Computed values

Calculations on tetragonal NpPt2Ge2 (I4/mmm, no. 139) with GGA-PBEsol (remark: not the ground state) yield a mean atomic volume of 18 A^3/atom.